Computed values

## karrooite (MgTi2O5) in Cmcm
HSE06's gap, shifted by Allen-Heine-Cardona theory (r2SCAN) and a learned potential's expansion (of a structure that only it relaxed) results
band gap energy Eg at T = 300 K (phonons calculated with r2SCAN): 3.89 eV

## In4Sc2O9 in P-3c1
HSE06's gap, shifted by Allen-Heine-Cardona theory (r2SCAN) and a learned potential's expansion (of a structure that only it relaxed) results
band gap energy Eg at T = 300 K (phonons calculated with r2SCAN): 3.52 eV